Calculated properties

Cs4PbGe3Sb4 [Cm]
functional: DFT (PBEsol)
mixing enthalpy with respect to P63mc CsGeSb and P63mc CsPbSb: 13.32 meV atom⁻¹

Cs2PbGeSb2 [Cm]
functional: BEEF-vdW
remark: doubtful: it includes the strain energy of another functional's geometry
mixing enthalpy with respect to P63mc CsGeSb and P63mc CsPbSb: 14.21 meV atom⁻¹